Calculated properties

compound	case	method	remark	net Al growth per cycle (400 °C) [atoms/nm²]	net Ni growth per cycle (400 °C) [atoms/nm²]
thermal ALD of NiAl on Al/Ni-terminated NiAl(110) from NiCp(NO), then Al(N(CH3)2)3, then H2	doses: 10 Pa for 2 s then 100 Pa for 10 s then 100 Pa for 10 s, with 5 s purges	a mean-field microkinetic model on RPBE//rev-vdW-DF2 (worse than guessing on published processes)	this model missed its lab check; the model has no sink for the precursor's carbon, so any that stays limits growth; saturation is unsure, as dense layers rebuild the surface; no growth of NiAl, with solid Al2O3 favoured; that may be false, as this functional puts deposition too far uphill; not yet steady	0.0095	0.0098